compound; space group; functional; result
barium silver telluride BaAg3Te3; Immm, #71; r2SCAN+rVV10; net moment 0.0 μB/atom
A15 Nb3Sn(100) slab; -; r2SCAN; surface energy 2.0 J/m2
CH5PO3N2; P-1; HSE06+D3; "calculated least direct gap 5.93 eV; density 1.88 g/cm³; energy above competing phases 102 meV/atom"
magnesium mercury telluride Mg3HgTe4; R3m, #160; DD-RSH-CAM with spin-orbit coupling; calculated band gap 1.7 eV